First-principles data

| Formula | Space group | Case | Method | Remark | Result |
|---|---|---|---|---|---|
| WVC2 | R-3m | - | r2SCAN+SOC | - | cell volume per atom 9.7 Å3/atom |
| TiNH | F-43m | - | r2SCAN | without LO-TO splitting | highest optical phonon frequency at Γ 1132 1/cm |
| FeCuC5N6O | I4mm | +2.4% biaxial strain in the (001) plane, other dimensions held | PBEsol+U | - | net spin moment 0.07 μB/atom |
| Al2 N1 P1 | No. 26 | -3% axial strain in the [010] direction | SCAN | - | computed energy gap 1.17 eV |
| Zn-Zr compound ZnZr₃ | No. 194 | constrained to the MgZr₃ lattice | r2SCAN+SOC | doubtful: the average over energy may be far from the value at the Fermi level itself, and can even change the other way | average DOS within approximately ±0.2 eV of the Fermi level 1.302 states/eV per atom |
| yttrium scandium fluoride (YScF₆) | No. 225 | - | r2SCAN | - | computed min. direct gap 7.564 eV |
| La4O4TeS | Cmmm | +1.6% biaxial strain in the (100) plane, other dimensions held | r2SCAN | - | mean NN distance 2.613 Å; minimum distance from La to its nearest neighbors 2.385 Å; maximum distance from La to its first-shell neighbors 2.385 Å |
| lead sulfide (Pb₆S₅) | No. 12 | - | r2SCAN | - | cell volume per atom 27.8 Å3/atom |
| PdTe2 | P-3m1 | -2.25% uniaxial strain along [0001], other dimensions held | AM05 | without LO-TO splitting | highest optical phonon frequency at Γ 183 1/cm |
| magnesium zinc oxide (Mg₂ZnO₃) | No. 139 | +1.2% axial strain in the [110] direction | PBE0 | - | computed min. direct gap 5.835 eV |
| Ge1 Si1 V1 W1 | No. 25 | - | r2SCAN+rVV10 | doubtful: it includes the strain energy of another functional's geometry | ΔHf -0.04 eV atom⁻¹ |
| orthorhombic SiS2 | Ibam | +3.6% shear strain between [100] and [010] | r2SCAN+rVV10 | - | computed min. direct gap 3.478 eV |
| S1 Se2 Sn5 Te2 | No. 160 | - | PBEsol | without LO-TO splitting | highest optical phonon frequency at Γ 193 1/cm |
| GaAl2N3 | Imm2 | at 6 GPa | r2SCAN | - | maximum distance from N to its first-shell neighbors 1.943 Å; relative volume change -2.715 % |
| Hf1 O8 Si2 Sn1 | No. 65 | - | r2SCAN | - | cell volume per atom 10.0 Å3/atom |
| Sr-La-Ag-Bi compound SrLaAg₂Bi₂ | No. 164 | - | PET-MAD-S 1.6 (machine-learned potential) | without LO-TO splitting | highest optical phonon frequency at Γ 134 1/cm |
| CsNaAsH | P3m1 | - | PET-OMat-S (machine-learned potential) | - | minimum optical phonon frequency ω_min at the Γ point (imaginary modes negative) 52.45 1/cm |
| TaSi2C3 | P3m1 | +2% uniaxial strain along [0001] | HSEsol | without LO-TO splitting | highest optical phonon frequency at Γ 795 1/cm |
| indium aluminum antimonide (In₄AlSb₅) | No. 119 | - | PBEsol+SOC | - | computed energy gap 0.00 eV |
| silver copper nickel oxide (AgCuNi₂O₄) | No. 187 | - | r2SCAN | - | B0 168 GPa |
| Ti-Cu-Co compound TiCu₂Co₂ | No. 139 | - | MACE-MPA-0 (machine-learned potential) | doubtful: the cell is unstable against strain in DFT | elastic stiffness c11 135.8 GPa; elastic stiffness c12 177.4 GPa; elastic stiffness c13 133.3 GPa; elastic stiffness c33 179.2 GPa; elastic stiffness c44 79.73 GPa |
| titanium selenide (Ti₂Se) | No. 194 | - | PET-OMAD-S (machine-learned potential) | - | ΔHf -0.80 eV atom⁻¹ |
| Ac1 Cu1 O6 Te1 | No. 149 | - | PBEsol+SOC | - | net spin moment 0.22 μB/atom |
| Fe2NiPd | Cmmm | - | EAM (force field) | without LO-TO splitting | highest optical phonon frequency at Γ 269 1/cm |